Calculated properties

Within DFT-r2SCAN, molybdenum (Mo) in Im-3m, cubic (in uniaxial strain normal to (100), lateral lattice held) (remark: past the first instability in r2SCAN) is found to have a strain energy (at 12% tensile strain) of 266.3 meV/atom, a strain energy (at 15% tensile strain) of 388.0 meV/atom, a strain energy (at 18% tensile strain) of 519.1 meV/atom, a strain energy (at 21% tensile strain) of 655.2 meV/atom, a strain energy (at 24% tensile strain) of 794.2 meV/atom and a strain energy (at 27% tensile strain) of 934.2 meV/atom.
a two-atom system of uncharged Zr and Tc in free space (lowest electronic state found, relative to the separate atoms) was studied in scalar-relativistic PBE0 (remark: not checked against measurements), where its interaction energy (1.3 Å apart) equals 33.93 eV, its interaction energy (1.4 Å apart) equals 17.29 eV, its interaction energy (1.5 Å apart) equals 7.208 eV, its interaction energy (1.6 Å apart) equals 1.344 eV, its interaction energy (1.8 Å apart) equals -3.272 eV and its interaction energy (2 Å apart) equals -4.164 eV.
Ni(tmeda)(CH3)Cl adsorbed on Ni(111) (tmeda: tetramethylethylenediamine) was studied in rev-vdW-DF2, where its longest C-N bond length within the adsorbate equals 1.49 Å, its C-C bond length within the adsorbate equals 1.52 Å, its Ni-N bond length within the adsorbate equals 2.17 Å and its Ni-Cl bond length within the adsorbate equals 2.39 Å.
a t-HfO2 (112) slab in vacuum (P42/nmc, 8 cation layers) (indexed on a 3.6 × 3.6 × 5.2 Å cell, with 3 × (O replaced by NH) on each face per 36 Å² cell) was studied in r²SCAN+rVV10 (remark: not checked against measurements; sensitive to the arrangement of H; the k-mesh can miss a band edge), where its electron affinity (from the bulk band edge, mean of both faces) equals 0.34 eV.